Simulation summary

Q: What does r2SCAN give for a Zn atom (bonded to 4 O; 2.43 Å from the defect) at interstitial H (charge -1; as a hydroxyl; nearest metals Ga at 2.2 Å, Zn at 2.4 Å, In at 2.7 Å, Ga at 2.8 Å and Zn at 2.9 Å) in amorphous InGaZnO4 of low density (5.53 g/cm³) (remark: such values missed their lab check; a learned potential made the glass; metals trap two of the electrons, and in HSE06 such forms are almost never as stable as charge +1; includes a lasting rearrangement of the glass)?
A: The C_Q(⁶⁷Zn) is 35.7 MHz and the EFG asymmetry parameter η is 0.42.

Q: What does r2SCAN give for Ga_Si at the C-core 30° Shockley partial in the basal plane of hexagonal SiC in #186 (4H polytype, Burgers vector 1/3⟨1-100⟩, line along ⟨11-20⟩, glide plane (0001), core structure: glide set, with its core atoms paired along the line, one defect per 12.3 Å of line) (remark: this method missed its lab check in Si)?
A: The Eb to the dislocation (q = -1, Eb > 0 attractive) is 0.41 eV and the Eb to the dislocation (q = 0, Eb > 0 attractive) is 0.85 eV.

Q: What does r²SCAN ΔSCF on r²SCAN+rVV10 geometries give for an N atom (bonded to 3 C, and to Hf of the surface) of intact adsorbed NMe3 on hydroxyl-covered monoclinic HfO2(-111) with OH densities of 2.3 nm⁻² (terminal) and 2.3 nm⁻² (bridging) (coverage 0.76 per nm²) (remark: its lab check passed, but had no case like this)?
A: The N 1s core ionization energy (relative to the vacuum level of the surface with no adsorbate, calibrated using one experimental peak) is 404.82 eV.

Task: estimate the scalar-relativistic Hartree-Fock result for the lithium–calcium neutral-atom pair in isolation (lowest electronic state found, relative to the separate atoms) (remark: not checked against measurements).
Answer: potential energy of interaction with the atoms 0.7 Å apart 82.65 eV, potential energy of interaction with the atoms 0.8 Å apart 57.55 eV, potential energy of interaction with the atoms 0.9 Å apart 40.04 eV, potential energy of interaction with the atoms 1 Å apart 27.82 eV, potential energy of interaction with the atoms 1.1 Å apart 19.51 eV and potential energy of interaction with the atoms 1.2 Å apart 13.97 eV

Q: What does DD-RSH-CAM give for P on N's site in Si2CN4 in Aea2 (on the 8b site with 1 C neighbours at a mean 1.21 Å) (remark: this charge state isn't settled)?
A: The shortest P–C bond length, q = +2 is 1.77 angstrom, the distance of the P atom from the lattice site, charge +2 is 1.38 angstrom, the shortest P–C bond length, q = +1 is 1.69 angstrom, the distance of the P atom from the lattice site, charge +1 is 1.02 angstrom, the shortest P–C bond length, q = 0 is 1.66 angstrom and the distance of the P atom from the lattice site, charge 0 is 0.96 angstrom.

Task: estimate the ωB97M-V//ωB97X-D3(BJ) result for the gas-phase dissociation Mn(OH)(CO)3⁻ → Mn(CO)3 + OH⁻ (remark: not checked against measurements; the double hybrid and the other functionals disagree).
Answer: dissociation energy D_0 3.81 eV

Q: What does transition-state theory on HSE06-D3(BJ)//r²SCAN+rVV10 give for the etch step (*Ge)2(*GeCl)GeCl + HCl(g) → (*Ge)(*GeCl)GeCl2 + *GeH (HCl breaking the Ge-Ge back bond) on (2×1) Ge(100) with Cl on every dimer atom, one each (1.28 nm² cell) (remark: r2SCAN+rVV10 missed its lab check on barriers)?
A: The base-10 logarithm of the forward rate per unoccupied site in s⁻¹, from the gas at 1 Torr, 25 °C is -22.0, the base-10 logarithm of the forward rate per unoccupied site in s⁻¹, from the gas at 1 Torr, 250 °C is -11.3, the base-10 logarithm of the forward rate per unoccupied site in s⁻¹, from the gas at 1 Torr, 600 °C is -5.6, the log10(k/s⁻¹) from the adsorbed state at 25 °C is -15.9 and the log10(k/s⁻¹) from the adsorbed state at 250 °C is -4.5.

Q: What does binary-encounter-Bethe (BEB) theory on Hartree-Fock orbitals with an ωB97M-V threshold give for gaseous SbOF (name: fluorooxoantimony) (remark: not checked against measurements)?
A: The total electron ionization cross section at 12 eV is 0.124 Å², the total electron ionization cross section at 15 eV is 0.706 Å², the total electron ionization cross section at 20 eV is 1.86 Å², the total electron ionization cross section at 30 eV is 3.77 Å², the total electron ionization cross section at 50 eV is 5.49 Å² and the total electron ionization cross section at 70 eV is 6.02 Å².

Q: What does transition-state theory on r²SCAN+rVV10 give for the reaction [C2H3O2]* + MoO2Cl2 → Cl* + [C2H3O2]MoO2Cl* at a full inhibitor layer of acetic acid (bound by AcOH + OH* → C2H3O2* + H2O; 4.1 per nm²), less one molecule per cell, on non-crystalline TiO2 with 4.1 surface OH groups per square nanometer (1.46 nm² cell, gas at 10 Pa) (remark: not checked against measurements; from a constrained structure, not a true saddle; one patch of a glass that a learned potential made; the product can fall back, so it assumes a further step that takes 1 s; with estimated vibrations)?
A: The log10 of the site-normalised net rate (s⁻¹) at 250 °C, parallel reactions not considered is -8.6, the log10 of the site-normalised net rate (s⁻¹) at 400 °C, parallel reactions not considered is -9.8 and the log10 of the site-normalised net rate (s⁻¹) at 550 °C, parallel reactions not considered is -10.5.

Q: What does HISS give for a Si dangling bond (backed by two O and one Ge) near the interface of SiO2 on Ge(001) (1.1 Å into the amorphous SiO2 from interface 2, total charge 0, reaction: Si• + H2O → Si-OH + H) (remark: one path at one site in one model; the bonds that change differ from those named; the released atom ends up bonded, not free; an end point may not be fully relaxed; more than one step, with one saddle converged; the path dips below its end; not checked against measurements)?
A: The Ea,rev is 0.98 eV.

Task: estimate the HSE06 result for Au on Si's site next to C on Si's site in diamond cubic Si in Fd-3m (charge 0, spin 1/2, about Cs symmetry, nucleus: Au with 1 C at 2.23 Å and 3 Si at 2.47 to 2.52 Å, part of the defect, 2.52 Å from the atom with the most spin) (remark: transition-metal guests' couplings missed their lab check; the orbital term is left out, and may be large).
Answer: smallest-magnitude principal value of the ¹⁹⁷Au hyperfine tensor -6.59 MHz, intermediate-magnitude principal value of the ¹⁹⁷Au hyperfine tensor -55.1 MHz, A(¹⁹⁷Au) principal value (largest in magnitude) -57.9 MHz and core-polarization part of the isotropic ¹⁹⁷Au hyperfine coupling -7.64 MHz

Task: estimate the RPBE on rescaled r²SCAN geometries result for a free-standing 1.02 nm thick (100) film of RuSi in Pm-3m (7 atomic layers, both faces Si-terminated) (remark: functionals differ widely on its moments).
Answer: largest local magnetic moment on any atom 0.00 μB